{"compound": "(001)Si/SiO₂ structure at 1.5% equibiaxial compressive strain", "system": "Si atom (bonded to 4 Si at 2.33 to 2.34 Å; 2.6 Å from the defect's centre; 8.9 Å into the Si from the other interface) at interstitial H (charge -1; 9.0 Å into the Si from the interface) in a stack", "method": "PBEsol ΔSCF on HSE06 geometries", "remark": "atoms' shifts narrowly missed their lab check; one small model of the interface; the frozen core made Si's shifts 12% too large in test molecules", "silicon 2p core-electron binding energy relative to its average inside the Si with the defect absent [eV]": -0.48, "initial-state contribution to the Si 2p core-level shift relative to the mean line position inside the defect-free Si [eV]": -0.44, "Si 2p XPS shift, screening part (ref. average peak position inside defect-free silicon) [eV]": -0.04}
{"compound": "model 2 of the amorphous SiO₂/amorphous InGaZnO₄ heterostructure", "system": "Si atom (bonded to 4 O at 1.57 to 1.78 Å; 1.9 Å from the defect's centre; 5.1 Å into the amorphous SiO2 from the interface) at an O vacancy (charge +2; 5.7 Å into the amorphous SiO2 from the interface) in a stack", "method": "r2SCAN ΔSCF on HSE06 geometries", "remark": "atoms' shifts narrowly missed their lab check; one small model of the interface; atoms move off their sites; the frozen core made Si's shifts 12% too large in test molecules", "ΔBE(Si 2p) vs. the interior mean of defect-free amorphous SiO₂ [eV]": 2.25}
{"compound": "monoclinic HfO2", "space_group": "P21/c", "system": "Sc on Hf's site next to Si on Hf's site, charge -1, atom: Si with 4 O at 1.63 to 1.72 Å, part of the defect", "method": "r2SCAN ΔSCF", "remark": "such values missed their lab check; the frozen core may make Si's shifts 10 to 20% too large", "Si 2p core-level shift with respect to Si_Hf in the 0 charge state [eV]": -0.37, "initial-state component of the Si 2p XPS chemical shift, referenced to silicon substituting for hafnium in the 0 charge state [eV]": -0.38, "final-state screening term in ΔEB(Si 2p) relative to Si_Hf(q = 0) [eV]": 0.01}
{"compound": "SiO2 on the polar faces of 4H-SiC", "system": "Si atom (bonded to 3 C at 1.84 to 1.85 Å and 1 F at 1.84 Å; bonded to the added F; 0.9 Å into the 4H-SiC from the interface at the Si face (0001) of 4H-SiC) at an O vacancy with added F (charge +1; 0.9 Å into the amorphous SiO2 from the interface at the Si face (0001) of 4H-SiC) in a stack", "method": "r2SCAN ΔSCF on HSE06 geometries", "remark": "atoms' shifts narrowly missed their lab check; one small model of the interface; the frozen core made Si's shifts 12% too large in test molecules", "Si 2p XPS chemical shift from the mean binding energy in the defect-free 4H-SiC interior [eV]": 1.91}